DFT results

formula & theory & density of states within about 0.2 eV of the Fermi energy [states/eV per atom] & Fermi velocity averaged over the Fermi surface [10⁵ m/s] \\
\hline
CrB-type TiB & HSEsol+SOC & 0.340 & 5.665 \\